Simulation summary

## Cs2RhF5 (#123)
r2SCAN results
maximum phonon frequency at Γ (simulation cell): 513.6 1/cm

## CdTe (P42/mnm)
PBEsol results
maximum phonon frequency at Γ (simulation cell): 159.7 1/cm